Calculated properties

When fcc Rh Σ5 (210)[001] symmetric tilt grain boundary with W segregant (replacing Rh, 3.1 solute atoms per nm²) is calculated with r2SCAN + Landauer transport (remark: this method missed its lab check on pure metals' clean boundaries; may not be converged), the solute contribution to the specific grain boundary resistance is 0.156 fΩ m², the specific resistance is 0.465 fΩ m², the mean electron reflectance is 52.3 % and the Landauer–Büttiker conductance per unit area is 1.124 ×10¹⁵ S/m².

When the aqueous cleavage of the Si-O bond of Si(OH)2-O in the ring Si(OH)2O(Si(OH)2O)2 (a cluster model of strained SiO2) by HF2⁻ (3 additional explicit H₂O, etchant at 1 mol L⁻¹, associative reaction path) is calculated with r2SCAN-D4/SMD//B3LYP-D4 (remark: this method missed its lab check; the change with temperature is unreliable), the decadic logarithm of the Eyring–Polanyi rate per bond in s⁻¹ at 80 °C with etchant at 1 mol dm⁻³ is 5.7.

We ran HSE06 on interstitial Pd in alpha-Al2O3 (R-3c) (remark: a lower state may be missing; the guest may have taken a host atom's site; less sure for a partly filled d or f shell; the host's gap may be too narrow; this method missed its lab check) and found that its (3+/4+) CTL above the VBM is 1.53 eV, its (3+/4+) CTL below the CBM is 6.58 eV, its (2+/3+) CTL above the VBM is 2.48 eV and its (2+/3+) CTL below the CBM is 5.63 eV.

We ran HSE06 on a nearest-neighbor F_{i}–F_{O} pair in bixbyite indium(III) oxide (charge +1, spin 1/2, about C1 symmetry, nucleus: O with 4 In at 2.21 to 2.26 Å and 1 O at 2.46 Å, 2.46 Å from the atom with the most spin) and found that its N_p↑ − N_p↓ in the atom's PAW sphere is 0.330 electrons.

We ran ωB97M-V/C-PCM//B3LYP-D4 on the aqueous cleavage of the Si-O bond of Si(CH2CH2CF3)(OH)2-OSiH3 (a cluster model of a low-k film or a silane's monolayer) by F⁻ (3 further explicit waters, etchant at 1 mol/L, associative path) (remark: this method missed its lab check) and found that its Gibbs free energy barrier at 25 °C (largest rise from the reactants or any preceding minimum) is 59.6 kJ mol⁻¹ and its decadic logarithm of the Eyring–Polanyi rate per bond in s⁻¹ at 25 °C with etchant at 1 mol dm⁻³ is 2.3.

We ran HSE06 ΔSCF on r2SCAN geometries on a random atom in amorphous InGaZnO4 (defect-free) (remark: not checked against measurements; a learned potential made the glass) and found that its average Zn 2p chemical shift for zinc bonded to 5 O (5 sites, relative to the mean zinc binding energy in the defect-free film) is -0.08 eV.

We ran PBE0-D3(BJ)//ωB97X-D3(BJ) on the O-atom transfer MoO2Br2(g) + CO(g) → MoOBr2(g) + CO2(g) (remark: the same calculation in ωB97M-V missed its lab check on activation energies) and found that its ΔH‡(298 K) relative to separated reactants on the triplet surface is 223.6 kJ mol⁻¹.

When Ca single atom on defective free-standing 1H-MoS2 monolayer with a seven-atom vacancy (1 Mo + its 6 S neighbours) is calculated with HSE06+rVV10 on r2SCAN+rVV10 geometries (remark: not checked against measurements; the empty opening is metastable; leaving the opening costs more), the energy barrier for passing through the monolayer from the landing site is 0.54 eV.

We ran r2SCAN+rVV10 on the reaction 1/2 Cl2(g) → Cl(surface) on initially bare Si(100), with buckled dimers (p(2×2)), after adsorbing 5.1 Cl per nm² (1.18 nm² cell) (remark: this method missed its lab check on metals) and found that its cumulative average reaction energy up to this coverage, starting from zero is -2.84 eV and its incremental reaction energy, averaged from 3.4 per nm² up to this coverage is -2.87 eV.

We ran harmonic transition-state theory on r2SCAN+rVV10//rev-vdW-DF2 on the surface reaction Co(TMEDA)Cl2(ads) + AlH2(ads) → Co(TMEDA)Cl(ads) + AlH2Cl(ads) on CoAl(110) with Al/Co termination (tmeda: tetramethylethylenediamine) (remark: the same calculation in rev-vdW-DF2 missed its lab check on barriers; the energy of spin polarization is rev-vdW-DF2's; may be too high, as its change with spin is borrowed; only an estimate, as no saddle converged; the slab's lower magnetic state isn't used; further bonds break past the saddle) and found that its log10 of the forward rate constant in s⁻¹ at 200 °C, per site at unit coverages is 3.5, its log10 of the forward rate constant in s⁻¹ at 300 °C, per site at unit coverages is 5.1, its log10 of the forward rate constant in s⁻¹ at 400 °C, per site at unit coverages is 6.3 and its log10 of the reverse rate constant in s⁻¹ at 300 °C, per site at unit coverages is -10.0.

We ran ωB97M-V/SMD//B3LYP-D4 with 12 explicit outer waters on the aqueous [YF(H2O)7]²⁺ ion (dodecahedral, S = 0) and found that its net IAO charge on the outer-sphere waters is 0.49 e.

When the reaction Ta(NH)Br4* + H* → Ta(NH)Br3* + HBr* on N-terminated ε-TaN(10-11) is calculated with RPBE//rev-vdW-DF2 (remark: only an estimate, as no saddle converged; the top lies below the separated reactants or products), the activation barrier with respect to the separately adsorbed reactants is 1.61 eV.

We ran PBE0-D3(BJ)//ωB97X-D3(BJ) on the protolytic elimination of HBr from SiBr4 + HCl to form SiBr3Cl in the gas phase (remark: the same calculation in ωB97M-V missed its lab check on activation energies) and found that its activation enthalpy at 298 K relative to the separated reactants on the singlet surface is 146.7 kJ mol⁻¹.

We ran rev-vdW-DF2 on Ru(CH2CHCHCH2)(PhEt) adsorbed on Ru(10-15) (PhEt: ethylbenzene) (remark: this method missed its lab check) and found that its E_ads (negative if bound) is -4.52 eV and its formation energy with Ru(s), CH4(g) and H2(g) as reference states is 8.57 eV.

We ran r2SCAN+rVV10 with HSE06 band edges on a Bi_{W} center in 2H-tungsten diselenide (remark: spin-orbit coupling matters here, and is left out; a charge may not be stable; a lower state may be missing; this method missed its lab check) and found that its (2-/-) CTL above the VBM is 1.22 eV and its (2-/-) CTL below the CBM is 0.28 eV.

When CF4 adsorbed on W(110) is calculated with rev-vdW-DF2, the largest F-C bond length inside the adsorbate is 1.34 angstrom.

When single K adatom on a free-standing pristine 1T-HfS2 monolayer (adsorption minimum, periodically repeated 48-atom sheet) is calculated with HSE06+rVV10 on r2SCAN+rVV10 geometries (remark: the spin state depends on the k-mesh), the E_HOMO vs. vacuum level on the side with the atom is -3.97 eV and the lowest unoccupied eigenvalue aligned to the electrostatic vacuum potential on the atom's side is -3.72 eV.

We ran LAK + Boltzmann transport with a constant mean free path on CaNiH3 (Pm-3m) (r2SCAN structure) (remark: the same calculation in r2SCAN missed its lab check) and found that its ordinary R_H (295 K, B → 0) is 1.58 ×10⁻¹⁰ m³/C.

When a freestanding (100)-oriented cubic Fm-3m HfO2 thin film with a thickness of 4 cation layers (without adsorbed species) is calculated with HSE06 on r2SCAN+rVV10 geometries (remark: not checked against measurements), the E_rel of the parent crystal (reference: bulk monoclinic P21/c) is 237.2 meV per cation.

We ran LAK on the O site occupied by N in a stack of amorphous HfO2 between two W(110) contacts with an extra 6.2 O per nm² (in amorphous HfO2, 9.4 Å from the outermost electrode layer at interface 1, site with 4 Hf nearest neighbours, areal density 8.8×10¹³ cm⁻²) (remark: one site in one model; includes a wider rearrangement of the stack; not checked against measurements) and found that its E_form (E_F = electrode Fermi level, μ referenced to molecular N2 and O2) is 2.69 eV.

When gaseous WFCl⁻ (quartet, anion of: chlorofluorotungsten) is calculated with ωB97X-D3(BJ) (remark: a ground state's spin is unsure), the net Hirshfeld charge on the W atom is -0.28 e, the net Hirshfeld charge on the F atom is -0.33 e, the net Hirshfeld charge on the Cl atom is -0.39 e, the net Hirshfeld spin population at the W site is 2.85, the net Hirshfeld spin population at the F site is 0.06 and the net Hirshfeld spin population at the Cl site is 0.09.

When a Ga_{Y} center in YAl3N4 (Cm) (ordered compound, μ_i set to the pure elements) is calculated with rev-vdW-DF2 with HSE06 band edges (remark: not checked against measurements), the E_form (E_F at midgap) is 0.51 eV and the most stable charge state with the Fermi level at midgap is 0.00 e.

When an unsupported 5-cation-layer slab model of the rutile (P42/mnm) SnO2 (110) surface (without adsorbed species) is calculated with r2SCAN+rVV10 (remark: not checked against measurements; the k-mesh can miss a band edge), the electron affinity from the bulk CBM, averaged over both surfaces is 6.43 eV.

We ran ωB97M-V//ωB97X-D3(BJ) on gaseous GaMe2(OCH2CF3) (name: dimethyl(2,2,2-trifluoroethoxo)gallium) (remark: not checked against measurements) and found that its vertical ionization potential is 10.10 eV, its adiabatic IE is 9.08 eV, its adiabatic electron affinity is 0.30 eV and its vertical electron detachment energy of the anion is 1.39 eV.

We ran r2SCAN ΔSCF on a metal with a share of the trapped electrons at an O vacancy holding one H (charge -1; with two electrons trapped on metals) in amorphous indium gallium oxide with an atomic In:Ga ratio of 1:5 (remark: not checked against measurements; a learned potential made the glass; without the cell's charged background, about 0.2 eV higher per unit of positive charge; some sites include a lasting rearrangement of the glass; most sites are probably less stable than at charge +1) and found that its Ga 2p XPS binding-energy shift from the element's average in the defect-free film (mean over 7 Ga-occupied sites) is -0.46 eV, its lowest Ga 2p binding energy shift among 7 Ga sites with respect to the Ga average in the defect-free film is -0.81 eV and its highest gallium 2p binding-energy shift among the 7 sites occupied by gallium, with that element's mean in the defect-free film taken as zero is -0.30 eV.

When Ni(CH3N(CH3)CH2C(CH3)O)(dmap) adsorbed on Ni-terminated δ-Ni2Si(100) (axes b < a < c) (dmap: 1-dimethylamino-2-propoxide) is calculated with rev-vdW-DF2, the maximum C-C bond length within the adsorbate is 1.53 angstrom, the length of the Ni–O bond in the adsorbed state is 2.15 angstrom, the largest C-O bond length inside the adsorbate is 1.44 angstrom, the largest C-N bond length inside the adsorbate is 1.49 angstrom and the length of the Ni–N bond in the adsorbed state is 2.08 angstrom.

We ran HSE06 on Bi_Se defect in a free-standing InSe monolayer and found that its stable charge state at midgap Fermi level is -1 e, its largest stable q (signed) is 1 e and its lowest accessible stable charge state q is -1 e.

We ran PBE0-D3(BJ)//ωB97X-D3(BJ) on the gas-phase dissociative electron attachment e⁻ + SnMe3Et → SnMe2Et + CH3⁻ (remark: not checked against measurements) and found that its thermochemical onset at 0 K is 2.96 eV.

When gaseous W(CO)4(CNMe) (name: tetracarbonyl(methyl isocyanide)tungsten) is calculated with ωB97X-D3(BJ), the zero-point energy is 2.206 eV.

We ran rev-vdW-DF2//r2SCAN+rVV10 on MoO2Cl2 adsorbed on a full inhibitor layer of pivalic acid (bound by tBuCOOH + NH2* → C5H9O2* + NH3; 3.4 per nm²), less one molecule per cell, on a-Si3N4 surface bearing 4.3 NH2 groups and 4.3 NH groups per nm² (1.16 nm² supercell) (remark: not checked against measurements; one patch of a glass that a learned potential made; the slab has a lower form) and found that its adsorption energy of the intact molecule, negative when bound is -0.83 eV.

We ran transition-state theory on RPBE with r2SCAN+rVV10's prefactor on a single Au adatom at a triangular-microfacet step edge (B step) on the (111) face of Cu (remark: the same calculation in r2SCAN+rVV10 missed its lab check on barriers) and found that its jump rate per path over the step edge to the lower terrace at 25 °C is 7.4e+06 s⁻¹, its jump rate per path over the step edge to the lower terrace at 100 °C is 8.3e+07 s⁻¹, its jump rate per path over the step edge to the lower terrace at 250 °C is 1.3e+09 s⁻¹ and its jump rate per path over the step edge to the lower terrace at 400 °C is 6.1e+09 s⁻¹.

When Cl⁺ fragment ion production via e⁻ + CoCl2(C2H4) → CoCl(C2H4) + Cl⁺ + 2e⁻ in the gas phase is calculated with B2GP-PLYP-D3(BJ)//ωB97X-D3(BJ) (remark: not checked against measurements; spin-contaminated), the thermochemical onset at 0 K is 15.88 eV.